Formula & Symmetry & Functional & Energy of formation [eV per atom] \\
\hline
trigonal Mo$_{3}$VS$_{3}$Se$_{5}$ & P3m1, trigonal & rev-vdW-DF2 & -0.8 \\
trigonal Rh$_{3}$CuAl$_{2}$ & P3m1, trigonal & PBEsol & -0.4 \\